Calculated properties

GW (G0W0@LDA) run on rocksalt calcium sulfide (Fm-3m) finished: calculated smallest direct gap = 5.080 eV; vs lab value: smallest direct gap = 5.3 eV
EAM (force field) run on C15 MgCu₂ (remark: without LO-TO splitting) finished: highest zone-center phonon frequency = 286 cm-1